Q: What does r2SCAN give for Fe on Ga's site at the As core of the 30° Shockley partial in GaAs (space group F-43m) (Burgers vector 1/6⟨112⟩, line along ⟨110⟩, glide plane (111), core structure: glide set, with its core atoms paired along the line, one defect per 16.0 Å of line) (remark: not checked against measurements)?
A: The bulk defect level (0/-1) above Ev is 0.48 eV.

Q: What does r2SCAN give for P_Si at the Si core of the basal-plane 90° Shockley partial dislocation in silicon carbide (SiC) (space group No. 186) (4H polytype, Burgers vector 1/3⟨1-100⟩, line along ⟨11-20⟩, glide plane (0001), core structure: glide set, with the double-period reconstruction, one defect per 12.3 Å of line) (remark: not checked against measurements)?
A: The +1/0 charge-state transition energy at the dislocation core, referenced to the bulk valence band edge is 2.32 eV.

Task: estimate the r2SCAN result for P on N's site at the threading screw (c-type) dislocation in GaN (space group P63mc) (Burgers vector [0001], line along [0001], lowest core structure found, one defect per 10.4 Å of line) (remark: not checked against measurements).
Answer: +2/+1 charge-state transition energy at the dislocation core, referenced to the bulk valence band edge 1.19 eV and +1/0 charge-state transition energy at the dislocation core, referenced to the bulk valence band edge 1.27 eV

Task: estimate the r2SCAN result for iron interstitial at the 90° Shockley partial in silicon (Si) (space group No. 227) (Burgers vector 1/6⟨112⟩, line along ⟨110⟩, glide plane (111), core structure: glide set, with the single-period reconstruction, one defect per 15.4 Å of line) (remark: not checked against measurements).
Answer: bulk defect level (+1/0) above Ev 0.15 eV